First-principles data

[harmonic transition-state theory on rev-vdW-DF2] reaction of adsorbed Nb(CH3)3Cl2 with adsorbed H to form adsorbed Nb(CH3)2Cl2 and adsorbed CH4 on the Si-terminated (10-12) facet of NbSi2 (remark: this method missed its lab check on barriers; the surface itself rearranges): log10 of the backward rate constant in s⁻¹ (300 °C, per site at unit coverages) = -7.3
[harmonic transition-state theory on optB88-vdW//rev-vdW-DF2] step in which adsorbed MoO2Br2 and adsorbed SiH3 react to give adsorbed MoO2Br and adsorbed SiH3Br on Si-terminated tetragonal MoSi2(112) (remark: the same calculation in rev-vdW-DF2 missed its lab check on barriers; the surface itself rearranges): log10 of the backward rate constant in s⁻¹ (300 °C, per site at unit coverages) = 4.3
[r2SCAN] low-density amorphous InGaZnO4 (4.75 g/cm³), O atom (bonded to 2 Ga and 1 Zn; 2.92 Å from the defect) at interstitial H (charge -1; as a hydroxyl; nearest metals Ga at 2.4 Å, In at 2.5 Å, In at 2.6 Å, In at 2.8 Å and Ga at 3.0 Å) (remark: not checked against measurements; a learned potential made the glass; it may ionize in a larger cell; metals trap two of the electrons, and in HSE06 such forms are almost never as stable as charge +1; without the cell's charged background, about 0.2 eV higher per unit of positive charge; with the core hole its sign may differ): initial-state O 1s binding-energy shift (relative to its element's mean in the defect-free film) = 0.45 eV, initial-state O 1s binding-energy shift (relative to the same atom without the defect) = -0.02 eV
[PBEsol on rescaled r²SCAN geometries] Cu (copper) (Fm-3m, No. 225), freestanding 0.21-nm-thick (111)-oriented thin film, 1 atomic layer, 300 K, current along [10-1] (remark: not checked against measurements): ballistic conductance per width = 3.60 G₀/nm, ballistic conductance per cross-sectional area = 1.36 ×10¹⁵ S/m², ratio to the bulk's ballistic conductance per area = 1.15, ratio to the bulk's conductivity (at the same constant relaxation time) = 1.29
[RPBE//rev-vdW-DF2] the reaction CCC(C)O* → CCCC* + O* on Ru(10-11): activation barrier from the adsorbed reactant = 1.58 eV
[rev-vdW-DF2] the reaction Al(N(CH3)2)2(Me-amd)* → Al(N(CH3)2)2* + Me-amd* on Al/Rh-terminated RhAl(110), Me-amd: N,N'-dimethylacetamidinate (remark: the barrier may be far too high, as the path may not begin at the reactant's lowest pose): Al-N distance in the transition state (breaking bond) = 2.36 Å, magnitude of the transition state's imaginary frequency (rigid slab) = 75 cm-1, net Bader charge on the adsorbate in the transition state = -0.40 e, zero-point correction to the forward barrier = -0.06 eV
[r²SCAN+rVV10] polar orthorhombic (Pca21) Hf0.5Zr0.5O2 with Ga on 6.25% of the cation sites and compensating vacancies on 1.56% of the O sites, (001) film at -3% biaxial strain, one quasi-random Hf15Zr15Ga2O63 cell, uniform polarization reversal through the tetragonal structure (remark: not checked against measurements): switching barrier = 69.3 meV per formula unit, energy of the reversed state relative to the start, with the dopants left in place = 38.5 meV per formula unit, spontaneous polarization (half the charge switched along c) = 55.4 μC/cm²
[r²SCAN+rVV10] one Hf atom on a free-standing pristine MoSe2 monolayer with the trigonal prismatic 1H structure, at the transition state for passing through (remark: the top is a crossing of two electronic states; a lower path may be missing; the highest hop lies on one face, not in the crossing): deformation energy of the sheet = 1.08 eV
[r²SCAN+rVV10] monoclinic P21/c polymorph of ZrO2 doped with yttrium (6.25% of metal sites, each cation plane normal to the polar phase's b axis filled before the adjacent one is started) and compensated by oxygen vacancies (1.56% of oxygen sites), stress-free, Zr30Y2O63 cell: mean Bader charge of Y = 2.23 e, mean Bader charge of Zr = 2.68 e, mean Bader charge of O = -1.35 e
[r2SCAN] amorphous In-Ga oxide (In:Ga = 1:2), Ga atom (bonded to 6 O; 3.91 Å from the defect) at interstitial H (charge -1; as H on metal; nearest metals In at 1.8 Å, Ga at 1.9 Å, Ga at 3.2 Å, In at 3.3 Å and Ga at 3.7 Å) (remark: such values missed their lab check; a learned potential made the glass; usually not the lowest form at this charge): quadrupole coupling C_Q of ⁷¹Ga = -20.0 MHz, field-gradient asymmetry η = 0.74
[HSE06] SiO2 layer on Si(111), Si dangling bond (backed by three Si, a centre of the Pb family) near the interface, 0.9 Å into the Si from interface 2 (remark: one site in one model): net spin moment (charge state +1) = 0.00 μB, length of the Si atom's shortest bond, to Si (charge state +1) = 2.309 Å, intrinsic atomic orbital (IAO) charge of the Si atom (charge state +1) = 0.27 e
[r²SCAN+rVV10] bare Mo(110) slab, reaction [C4H9O3P]H* + Mo(NtBu)2(NMe2)2 → [C4H9O3P]Mo(NtBu)2(NMe2)* + HNMe2 (Mo(NtBu)2(NMe2)2 = bis(tert-butylimido)bis(dimethylamido)molybdenum) at a full inhibitor layer of butylphosphonic acid (bound by BuPO3H2 → PC4H10O3* + ½ H2; 5.9 per nm²), less one molecule per cell,, 1.54 nm² cell (remark: not checked against measurements; from a constrained structure, not a true saddle; the reference layer relaxed to a lower form): transition-state energy (relative to the separated reactants) = 4.06 eV, activation barrier (from the adsorbed state) = 4.73 eV
[LAK + Boltzmann transport with a constant relaxation time] Pt2CdZn (P4/mmm, No. 123), r2SCAN structure (remark: the same calculation in r2SCAN missed its lab check on Hall coefficients for a constant mean free path): ordinary weak-field Hall coefficient at 295 K (negative if electron-like) (field along a) = 0.011 ×10⁻¹⁰ m³/C, ordinary weak-field Hall coefficient at 295 K (negative if electron-like) (field along c) = 1.26 ×10⁻¹⁰ m³/C, ordinary weak-field Hall coefficient at 295 K (negative if electron-like) (averaged over directions) = 0.427 ×10⁻¹⁰ m³/C
[LAK + defect scattering theory] RhSi (rhodium silicide) (Pnma, No. 62), Si-site P (PSi) (remark: not checked against measurements; only the initial slope, as a whole at.% may add far less; may not be converged with the cell's size): residual resistivity in the dilute limit (averaged over directions) = 22.0 μΩ cm per at.%
[r²SCAN+rVV10//rev-vdW-DF2] the reaction CCO* → C2* + O* on Ni(111) (remark: not checked against measurements): reaction energy (each species adsorbed separately) = 0.28 eV
[ωB97M-V/SMD//B3LYP-D4 with no outer waters] aqueous [Au(NH3)2(H2O)2]³⁺, square planar, singlet: Wiberg bond order from Au to ammonia = 0.54, lowest Wiberg bond order from Au to water = 0.31, highest Wiberg bond order from Au to water = 0.32
[ωB97M-V/SMD//B3LYP-D4] breaking of the Ta-O bond in a cluster model of Ta2O5, TaO(OH)2-OTaO(OH)2, on reaction with H2PO4⁻ in the aqueous phase, 3 further explicit waters, etchant at 1 mol/L, a path on which the metal first binds the new group (remark: this method missed its lab check; includes the metal's uptake of water; the metal may hold too few waters; forms with a further bridge, which can be much lower, were left out): electronic energy of the reactant complex relative to the separated reactants = -121.7 kJ/mol, electronic energy of the first transition state relative to the separated reactants (Ta-O forms) = -113.8 kJ/mol, electronic energy of the first intermediate relative to the separated reactants (with the bond whole and a new group other than water on the metal) = -169.3 kJ/mol, electronic energy of the second transition state relative to the separated reactants (H transfer) = -134.4 kJ/mol, electronic energy of the second intermediate relative to the separated reactants (with the bond whole and a new group other than water on the metal) = -155.9 kJ/mol, electronic energy of the third transition state relative to the separated reactants (Ta-O breaks) = -129.8 kJ/mol
[r2SCAN] amorphous mixed oxide of indium, gallium and zinc in the atomic proportions 5:1:3, In atom (bonded to 6 O at 2.10 to 2.34 Å), defect-free, quenched sample 4 (remark: such values missed their lab check, which had only other elements; a learned potential made the glass): quadrupole coupling C_Q of ¹¹⁵In = -155 MHz, field-gradient asymmetry η = 0.71
[HSE06//r²SCAN+rVV10] H-passivated Si(111) slab, one H per top Si atom, with 3.5 H per square nanometre adsorbed on it, reaction 1/2 H2(g) → H(surface), 1.15 nm² cell (remark: r2SCAN+rVV10 missed its lab check on metals; a rebuilt layer, which a real surface needn't reach): mean reaction energy (from zero up to this coverage) = 0.27 eV, mean reaction energy (from 1.7 per nm² up to this coverage) = 0.24 eV
[binary-encounter-Bethe (BEB) theory on Hartree-Fock orbitals with an ωB97M-V threshold] gaseous HfCl4(OH2), name: aquatetrachlorohafnium (remark: not checked against measurements; Hartree-Fock's electronic state may differ from DFT's): total electron-impact ionization cross section at 100 eV = 17.3 Å², total electron-impact ionization cross section at 200 eV = 13.6 Å², total electron-impact ionization cross section at 500 eV = 7.96 Å², total electron-impact ionization cross section at 1000 eV = 4.81 Å²
[transition-state theory on HSE06-D3(BJ)//r²SCAN+rVV10] amorphous Al2O3 with 7.2 OH per nm², reaction O-H* + Mo(PhEt)2 → O-Mo(PhEt)(PhEt·H)* (Mo(PhEt)2 = bis(ethylbenzene)molybdenum) at a full inhibitor layer of butylphosphonic acid (bound by BuPO3H2 + OH* → PC4H10O3* + H2O; 5.4 per nm²), 1.11 nm² cell, gas at 10 Pa (remark: not checked against measurements; a surface atom is drawn up, over an unknown barrier; crowded by its periodic images; from a constrained structure, not a true saddle; one patch of a glass that a learned potential made; the final products' energy is unknown; the reference layer relaxed to a lower form; the slab has a lower form; with estimated vibrations): log10 of the net rate per site in s⁻¹, ignoring competing reactions (150 °C) = -186.8, log10 of the net rate per site in s⁻¹, ignoring competing reactions (250 °C) = -151.5, log10 of the net rate per site in s⁻¹, ignoring competing reactions (350 °C) = -127.6
[r2SCAN] F impurity at the Sigma 3 (111) symmetric tilt boundary about [1-10] in bcc W, one solute atom per 0.70 nm² (remark: not checked against measurements): free-surface segregation energy from a substitutional site in bulk W (negative if bound) (solute at its most stable site on either fracture surface) = -6.81 eV
[HSE06] HfO2 (hafnium oxide) (Pca21, No. 29), Hf-site Ti adjacent to the O vacancy (TiHf–VO), in its lowest form at each charge (remark: the supercell may bias an open shell's anisotropy; not checked against measurements): slope of the formation energy with tensile biaxial strain in the (001) plane (charge -1, Fermi level at the valence band top) = 24 meV/%, slope of the formation energy with tensile strain under uniaxial stress along [100] (charge -1, Fermi level at the valence band top) = 21 meV/%
[r²SCAN+rVV10] polar orthorhombic (Pca21) HfO2 with Sr on 3.12% of the cation sites and compensating vacancies on 1.56% of the O sites, (001) film at +1% biaxial strain, one quasi-random Hf31SrO63 cell: effective coordination number of Sr = 6.3, mean bond length of Sr = 2.444 Å, effective coordination number of Hf = 6.6, mean bond length of Hf = 2.135 Å, effective coordination number of O = 3.3, mean bond length of O = 2.136 Å